(101) surface of α-cristobalite SiO2 with 4.9 Q³ silanols/nm², band of the bend of OH bonded to Si (the lower in wavenumber of 2 such; one mode per cell) at the reacting site after the step O-H* + SiMe3(NC4H8) → O-SiMe2(NC4H8)* + CH4, simulation cell of 1.6 nm² | r2SCAN+rVV10 (remark: such values missed their lab check in r2SCAN+rVV10; the product may have lower forms) | harmonic normal-mode frequency: 1050 cm^-1 | ν̃_harm with H replaced by ²H: 798 cm^-1